Formula	Case	Functional	Remark	Mg 2p3/2 binding energy shift relative to the substrate peak [eV]
bare MgO(100)	surface Mg atom (bonded to 5 O, and to I of the adsorbate; level with the adsorbate-free surface's top heavy atom; one of 2 alike) beside intact adsorbed SiH2I2, coverage 0.71 per nm²	HSE06 ΔSCF on r²SCAN+rVV10 geometries	its lab check passed, but had no case like this	0.74